| crystal | case | theory | remark | ¹¹⁵In isotropic hyperfine constant [MHz] | anisotropic ¹¹⁵In hyperfine interaction constant b (A∥ = a + 2b) [MHz] |
|---|---|---|---|---|---|
| bixbyite In2O3 | Cr_In center, charge +2, spin 1/2, on the In site with 6 O at a mean 2.19 Å, about C2 symmetry, nucleus: In with 6 O at 2.16 to 2.33 Å, 3.73 Å from the atom with the most spin, mean of 2 alike | DD-PBE0 on HSE06 geometries | the isotropic part lacks core polarization | 14.6 | 0.67 |